We ran r2SCAN on a neutral H interstitial in Mg3AlB8 in P6/mmm (48-atom cell) and found that its average DOS within approximately ±0.4 eV of the Fermi level is 0.153 states/eV per atom. When substitutional Cr on the vanadium site ($\mathrm{Cr_{V}}$) in tetragonal V$_2$MoSi in P4$_2$/mmc (substituted fraction x = 1/16) is calculated with HSE06 (remark: doubtful: the average over energy may be far from the value at the Fermi level itself, and can even change the other way), the average DOS within approximately ±0.4 eV of the Fermi level is 0.357 states/eV per atom. We ran r2SCAN on substitutional I on the S site ($\mathrm{I_{S}}$) in trigonal niobium monosulfide in P$\bar{3}$m1 (substituted fraction x = 1/18) and found that its average DOS within approximately ±0.4 eV of the Fermi level is 0.611 states/eV per atom. When substitutional P on the S site ($\mathrm{P_{S}}$) (site 3 of 5) in monoclinic Hf$_4$NbS$_{10}$ in C2/m (substituted fraction x = 1/30) is calculated with HSE06+D3(BJ) (remark: doubtful: the cells may differ in a second way, such as a distortion that only some of them made, so their differences needn't come from the stated change), the average DOS within approximately ±0.4 eV of the Fermi level is 0.030 states/eV per atom. When a neutral vacancy on the In sublattice ($\mathrm{V_{In}}$) (next to 4 In and 8 Ti) in orthorhombic Ti$_5$In$_3$ in Cmmm (supercell size: 32 atoms) is calculated with LDA, the average DOS within approximately ±0.4 eV of the Fermi level is 1.292 states/eV per atom. When a neutral vacancy on the Sc sublattice ($\mathrm{V_{Sc}}$) (site 1 of 3) in monoclinic Sc$_5$NO$_5$ in C2/m (supercell size: 33 atoms) is calculated with vdW-DF, the average DOS within approximately ±0.4 eV of the Fermi level is 0.210 states/eV per atom. When neutral C in an interstitial position ($\mathrm{C_{i}}$) in hexagonal hafnium mononitride in P6$_3$/mmc (supercell size: 36 atoms) is calculated with PBEsol, the average DOS within approximately ±0.4 eV of the Fermi level is 0.245 states/eV per atom. We ran revTPSS on tetragonal Sc$_3$PdAg$_2$ in P4/mmm and found that its average DOS within approximately ±0.4 eV of the Fermi level is 0.879 states/eV per atom. We ran mTASK on tetragonal Be$_{12}$Fe in I4/mmm and found that its average DOS within approximately ±0.4 eV of the Fermi level is 0.168 states/eV per atom. When substitutional Ti on the Sn site ($\mathrm{Ti_{Sn}}$) in orthorhombic CuSbSnS$_4$ in Imma (substituted fraction x = 1/4) is calculated with r2SCAN+SOC, the average DOS within approximately ±0.4 eV of the Fermi level is 0.233 states/eV per atom. We ran mBEEF on substitutional Hf on the Sc site ($\mathrm{Hf_{Sc}}$) (next to 6 S) in cubic ordered ScSe$_{0.25}$S$_{0.75}$ in Pm$\bar{3}$m (substituted fraction x = 1/16) and found that its average DOS within approximately ±0.4 eV of the Fermi level is 0.577 states/eV per atom. We ran HSE06 on CaSc2Zn9 in C2/m and found that its average DOS within approximately ±0.4 eV of the Fermi level is 0.410 states/eV per atom. When a neutral Fe vacancy in Ba3ScFe2O9 in P-3m1 (30-atom cell) is calculated with rMS-RPBEl, the average DOS within approximately ±0.4 eV of the Fermi level is 0.246 states/eV per atom, the spin polarisation near the Fermi level is -85.90 %, the M$_{tot}$ per cell is 12 μ_B and the largest local spin magnetic moment μ$_{spin}$ is 2.290 μ_B. We ran PBEsol on monoclinic Ta$_3$NbRu$_5$Co in Cm and found that its average DOS within approximately ±0.4 eV of the Fermi level is 0.605 states/eV per atom and its alloy formation enthalpy from the C2/m parent compounds Nb$_4$Ru$_5$Co and Ta$_4$Ru$_5$Co is 2.953 meV per atom. We ran r2SCAN+SOC on substitutional Ge on the Cu site ($\mathrm{Ge_{Cu}}$) in L12-ordered Au$_3$Cu (substituted fraction x = 1/8) and found that its average DOS within approximately ±0.4 eV of the Fermi level is 0.319 states/eV per atom. When Ag substituting for Ru in Ta2RuCo5 in Cmmm (1 in 4) is calculated with r2SCAN, the average DOS within approximately ±0.4 eV of the Fermi level is 0.896 states/eV per atom. We ran HISS on a neutral vacancy on the Ag sublattice ($\mathrm{V_{Ag}}$) (14-fold site) in monoclinic Mg$_2$Sc$_3$Ag$_3$ in C2/m (supercell size: 32 atoms) and found that its average DOS within approximately ±0.4 eV of the Fermi level is 0.516 states/eV per atom. When a neutral vacancy on the Mo sublattice ($\mathrm{V_{Mo}}$) in orthorhombic TaW$_2$Mo in Imm2 (supercell size: 36 atoms) is calculated with r2SCAN, the average DOS within approximately ±0.4 eV of the Fermi level is 0.502 states/eV per atom. We ran HSE06 on Ta substituting for Zr (next to 6 P) in Zr4P3S in R-3m (1 in 16) (remark: doubtful: the cells may differ in a second way, such as a distortion that only some of them made, so their differences needn't come from the stated change) and found that its average DOS within approximately ±0.4 eV of the Fermi level is 0.315 states/eV per atom. We ran r2SCAN on a neutral Y-on-Ga antisite (5-fold site) in YGa6 in P4/nbm (28-atom cell) and found that its average DOS within approximately ±0.4 eV of the Fermi level is 0.305 states/eV per atom. When a neutral Al vacancy (next to 8 Al, 2 Nb and 2 Ti) in TiNbAl6 in C2/m (24-atom cell) is calculated with WC, the average DOS within approximately ±0.4 eV of the Fermi level is 0.492 states/eV per atom. When a neutral vacancy on the In sublattice ($\mathrm{V_{In}}$) (11-fold site) in trigonal Zr$_2$In$_9$ in P$\bar{3}$ (supercell size: 33 atoms) is calculated with PBEsol, the average DOS within approximately ±0.4 eV of the Fermi level is 0.413 states/eV per atom. When a neutral Ir vacancy (next to 6 La and 1 Rh) in La6RuIr2Rh in R3 (30-atom cell) is calculated with r2SCAN+D3(BJ)-ATM, the average DOS within approximately ±0.4 eV of the Fermi level is 0.595 states/eV per atom. When substitutional In on the Si site ($\mathrm{In_{Si}}$) in hexagonal Sc$_2$Co$_3$Si in P6$_3$/mmc (substituted fraction x = 1/6) is calculated with r2SCAN+rVV10, the average DOS within approximately ±0.4 eV of the Fermi level is 0.961 states/eV per atom. When substitutional Al on the Zn site ($\mathrm{Al_{Zn}}$) (5-fold site) in tetragonal Ca$_2$Pt$_4$Zn$_3$Sn in P$\bar{4}$m2 (substituted fraction x = 1/12) is calculated with r2SCAN, the average DOS within approximately ±0.4 eV of the Fermi level is 0.336 states/eV per atom. When substitutional F on the O site ($\mathrm{F_{O}}$) in infinite-layer CaCuO$_2$ (substituted fraction x = 1/16) is calculated with r2SCAN+D3(BJ), the average DOS within approximately ±0.4 eV of the Fermi level is 0.159 states/eV per atom. We ran vdW-DF2 on substitutional O on the F site ($\mathrm{O_{F}}$) (site 4 of 6) in triclinic Ta$_2$AgF$_{12}$ in P$\bar{1}$ (substituted fraction x = 1/24) and found that its average DOS within approximately ±0.4 eV of the Fermi level is 0.159 states/eV per atom. We ran MVS on rhombohedral Rh$_3$Te$_8$ in R$\bar{3}$ and found that its average DOS within approximately ±0.4 eV of the Fermi level is 0.312 states/eV per atom. We ran HSE06 on orthorhombic Nb$_2$Co$_3$Ag in Ama2 and found that its average DOS within approximately ±0.4 eV of the Fermi level is 0.654 states/eV per atom. When substitutional Se on the P site ($\mathrm{Se_{P}}$) in hexagonal Ti$_4$N$_2$PSb in P$\bar{6}$m2 (substituted fraction x = 1/4) is calculated with LDA, the average DOS within approximately ±0.4 eV of the Fermi level is 0.533 states/eV per atom. We ran r2SCAN+rVV10 on substitutional Co on the Pt site ($\mathrm{Co_{Pt}}$) in trigonal Ba$_6$PtNi in P$\bar{3}$1c (substituted fraction x = 1/4) and found that its average DOS within approximately ±0.4 eV of the Fermi level is 0.862 states/eV per atom. When monoclinic Ta$_4$MoS$_3$Se$_7$ in Cm is calculated with r2SCAN+D3(BJ), the average DOS within approximately ±0.4 eV of the Fermi level is 0.522 states/eV per atom.